DFT results

r2SCAN+D3(BJ) gives the iridium tin selenide IrSnSe₄ [#10] a mean distance from the Se site to its 3 nearest neighbours of 2.605 Å.